DFT results

Calculations on hexagonal Si<sub>3</sub>C<sub>2</sub>Ge in #186 with TPSS yield a density of states within about 0.4 eV of the Fermi level of 0.260 states/eV per atom.
Calculations on trigonal In<sub>5</sub>GaN<sub>5</sub>Sb in #156 with PBEsol yield a density of states within about 0.4 eV of the Fermi level of 0.145 states/eV per atom.